Simulation summary

Formula & Space group & Case & Method & Electron work function [eV] \\
\hline
(001) TiTa₂W₄ surface & #12 & 14.2 Å thick layer & DFT-PBEsol & 4.1 \\